Calculated properties

| Formula | Space group | System | Functional | Remark | Result |
|---|---|---|---|---|---|
| Si-I | - | iron–hydrogen complex (Fe_{i}–H_{i}), charge +1, spin 1, about Cs symmetry, nucleus: Si with 4 Si at 2.36 to 2.37 Å, 3.04 Å from the atom with the most spin | r²SCAN on HSE06 geometries | the isotropic part lacks core polarization | isotropic hyperfine constant a(²⁹Si) -9.49 MHz; anisotropic ²⁹Si hyperfine constant b (A∥ = a + 2b) -1.17 MHz |
| Rh | Fm-3m, #225 | (111)[-1-12] shear loading, all other σij = 0 | r2SCAN meta-GGA | - | strain perpendicular to the slip plane at a shear strain of 1.4% 0.0 %; strain perpendicular to the slip plane at a shear strain of 3.5% 0.1 %; strain perpendicular to the slip plane at a shear strain of 7% 0.4 %; strain perpendicular to the slip plane at a shear strain of 10.5% 0.9 %; strain perpendicular to the slip plane at a shear strain of 14% 1.7 %; strain perpendicular to the slip plane at a shear strain of 17.5% 2.8 % |
| antiferroelectric PbZrO3 | - | yttrium atom occupying a lead lattice site, 4h lattice site, first shell of 8 O atoms, mean neighbour separation 2.73 Å | HSE06 hybrid DFT | the host's gap is unsure; the carriers may be the host's own; this method missed its lab check | (+1/−1) thermodynamic transition level above the valence band edge 3.61 eV; (+1/−1) thermodynamic transition level below the conduction band edge 0.27 eV |
| H interstitial in an amorphous In-Ga mixed oxide (In:Ga = 1:5 by moles of metal) | - | q = -1, hydroxyl with O–Ga = 1.92 Å and O–In = 2.24 Å, next O at 1.62 Å from H | r2SCAN meta-GGA | a learned potential made the glass; this method's wavenumbers just missed their lab check | ν_O-H (harmonic) 3091 cm-1; R_O-H 0.996 Å; Bader charge of H 0.64 e |